Calculated properties

Task: estimate the DFT (PBEsol) result for Pb2Si3C4Ge (No. 119).
Answer: frequency of the lowest Γ-point optical mode (negative values denote imaginary frequencies) 65.59 cm^-1

Q: What does rVV10 give for SiGeS4 (No. 88)?
A: The volume is 22.0 Å³ per atom.

Q: What does r²SCAN+D3(BJ) give for K2CdFCl3 (No. 71)?
A: The volume is 25.5 Å³ per atom.

Task: estimate the DFT (PBEsol) result for AgSn2Te3 (No. 71) (uniaxial strain ∥ [010]: +3%, transverse dimensions constant) (remark: without LO-TO splitting).
Answer: maximum zone-center phonon frequency (no LO-TO splitting) 120 cm^-1

Task: estimate the r2SCAN meta-GGA result for tin nitride (No. 166).
Answer: volume 13.1 Å³ per atom

Q: What does r2SCAN meta-GGA give for ZnCdSb2P2 (No. 1)?
A: The maximum zone-centre phonon frequency ω_max of the modelled cell is 417.9 cm^-1 and the ΔE_mix vs. C2 CdSbP and C2 ZnSbP is 2.683 meV/atom.

Q: What does MACE-MPA-0 (machine-learned potential) give for CsNa2As (No. 160)?
A: The frequency of the lowest Γ-point optical mode (negative values denote imaginary frequencies) is 37.95 cm^-1.

Task: estimate the DFT (PBEsol) result for AgTaCl6 (R-3) (+1.5% biaxial strain in the (0001) plane, other dimensions held).
Answer: E_strained − E_unstrained 1.081 meV/atom and avg. in-plane stress (+ = tension) 0.449 GPa

Task: estimate the WC result for SnSi5 (No. 119) (-1.5% uniaxial deformation along [001]).
Answer: E_strained − E_unstrained 1.546 meV/atom and longitudinal stress in uniaxial tension (+) or compression (−) -1.458 GPa

Q: What does MS2 give for TaNbMoNi (No. 216)?
A: The volume is 15.4 Å³ per atom.

Task: estimate the DFT (PBEsol) result for Ba4Tl3InP4 (No. 8).
Answer: frequency of the lowest Γ-point optical mode (negative values denote imaginary frequencies) 44.86 cm^-1

Task: estimate the DFT (PBEsol) result for InNbO4 (P21/c).
Answer: frequency of the lowest Γ-point optical mode (negative values denote imaginary frequencies) -100.6 cm^-1, average electronic part of the relative permittivity 5.880 and direction-averaged n(0) 2.425

Q: What does PET-OMat-S (machine-learned potential) give for Na2AsPS4 (No. 1)?
A: The Voigt–Reuss–Hill shear modulus is 9.68 GPa, the Young's modulus E in the Hill approximation is 24.07 GPa, the maximum zone-centre phonon frequency ω_max of the modelled cell is 495.1 cm^-1, the isotropic Poisson ratio (VRH) is 0.243, the polycrystalline longitudinal sound velocity is 3.479 km/s and the shear sound speed (polycrystalline) is 2.026 km/s.

Q: What does PET-MAD-S 1.6 (machine-learned potential) give for Ga7P5As2 (No. 160)?
A: The E_form is -0.49 eV atom⁻¹.

Q: What does PET-OMAD-S (machine-learned potential) give for MoRh6Sn (No. 123)?
A: The second-order elastic constant C44 is 169.7 GPa, the isotropic Poisson ratio (VRH) is 0.274, the polycrystalline longitudinal sound velocity is 5.886 km/s, the shear sound speed (polycrystalline) is 3.286 km/s and the ΘD (elastic) is 448.9 K.

Q: What does AM05 give for Pd4S (P-421c)?
A: The DOS within ~0.2 eV of EF is 0.529 states/eV per atom.

Q: What does r2SCAN meta-GGA give for γ′-TaCo3?
A: The frequency of the lowest Γ-point optical mode (negative values denote imaginary frequencies) is 176.9 cm^-1.

Q: What does DFT (PBEsol) give for WMo5 (No. 164)?
A: The DOS within ~0.2 eV of EF is 0.597 states/eV per atom, the polarization-averaged intraband plasma energy is 8.386 eV, the basal-plane Drude plasma energy ħω_p is 8.382 eV, the Drude plasma frequency for light polarized along c is 8.393 eV, the orientation-averaged ρλ product is 6.313 10⁻¹⁶ Ω m² and the resistivity–mean free path product in the basal plane is 6.338 10⁻¹⁶ Ω m².

Q: What does DFT (PBEsol) give for MgRuPdIn (No. 216) ((111) plane strained biaxially by -1.6%)?
A: The frequency of the lowest Γ-point optical mode (negative values denote imaginary frequencies) is 157.3 cm^-1.

Task: estimate the PBEsol+SOC result for VInF3 (Pm-3m).
Answer: maximum atom-resolved spin moment 2.605 μ_B and maximum absolute site-resolved orbital moment m_orb 0.040 μ_B

Task: estimate the r2SCAN meta-GGA result for Ba2SrLa3Ca6 (No. 107) ((110) plane strained biaxially by +1.5%).
Answer: volume 46.7 Å³ per atom

Task: estimate the DFT (PBEsol) result for SrAg2GaIn (No. 44).
Answer: intrinsic resistivity at 300 K 23.2 μΩ-cm

Q: What does r2SCAN meta-GGA give for YSi2TaSe8 (No. 119) (remark: doubtful)?
A: The average electronic part of the relative permittivity is 10.88 and the direction-averaged n(0) is 3.298.

Task: estimate the DFT (PBEsol) result for SrCa2Bi2 (No. 164) (remark: doubtful).
Answer: average electronic part of the relative permittivity 9.614, mean κ_lat (T = 300 K) 2.216 W/(m·K), κph(300 K) perpendicular to the c axis 2.146 W/(m·K), κL along the c axis at 300 K 2.356 W/(m·K), directionally averaged lattice thermal conductivity at 300 K without isotope scattering 2.221 W/(m·K) and direction-averaged n(0) 3.101

Task: estimate the rVV10 result for HfPt3S8 (P-3m1) (+3% biaxial strain in the (0001) plane) (remark: without LO-TO splitting).
Answer: maximum zone-center phonon frequency (no LO-TO splitting) 311 cm^-1

Task: estimate the HSE06 hybrid DFT result for Ir2B3 (P63/mmc).
Answer: DOS within ~0.2 eV of EF 0.179 states/eV per atom

Task: estimate the HSE06 hybrid DFT result for Cd2SnGeP4 (No. 82) ((100) plane strained biaxially by +3.6%) (remark: without LO-TO splitting).
Answer: maximum zone-center phonon frequency (no LO-TO splitting) 356 cm^-1

Task: estimate the DFT (PBEsol) result for RhGeO4 (Cmmm) (-1% uniaxial strain along [010]).
Answer: computed bandgap energy 0.00 eV

Task: estimate the PET-MAD-S 1.6 (machine-learned potential) result for InGa3P3Sb (No. 156).
Answer: E_form -0.34 eV atom⁻¹

Task: estimate the AM05 result for Na2HgSiS4 (No. 121).
Answer: volume 24.3 Å³ per atom

Q: What does HSE06 hybrid DFT give for TiTaNbC3 (No. 99)?
A: The E_form is -0.84 eV atom⁻¹.

Q: What does G0W0+BSE give for vanadium pentafluoride (No. 85) (pressure: 3 GPa)?
A: The binding energy E_bind of the lowest momentum-direct exciton is 3.805 eV, the excitation energy of the lowest-lying bright excitonic state is 4.059 eV and the refractive index at 589 nm including excitonic effects is 1.639.